Computed values

formula; space group; case; theory; result
CaZrN2; P4/nmm, no. 129; -; PBEsol; "onset of the high-absorption region (α ≥ 10/μm) 2.795 eV; optical reflectance for 589 nm light 25.02 %; n(589 nm) 2.993; absorption index k at 589 nm 0.157; n(193 nm) 2.190; absorption index k at 193 nm 1.542"
W4Ru3Ir; Fmm2; -; PET-OMat-S (machine-learned potential); formation energy -0.03 eV atom⁻¹
TiRuPtZn; I-4m2, no. 119; at the lattice parameters of TiCoPtZn; AM05; N(E) within ~0.4 eV of E_F 0.182 states/eV per atom
VTa2SiC4; R3m; -; SevenNet-l3i5 (machine-learned potential); mean atomic volume 10.1 Å3/atom